unpassivated clean InN(10-10) surface, reaction B(C2H5)3(g) → B(C2H5)2* + C2H5* (dissociative adsorption; B(C2H5)2 goes to the N atom and C2H5 to the In atom) at two bonded surface atoms (bare In and bare N), periodic surface cell, 1.61 nm² by r2SCAN+rVV10 => length of the new B-N bond in the product 1.45 Å, length of the new C-In bond in the product 2.18 Å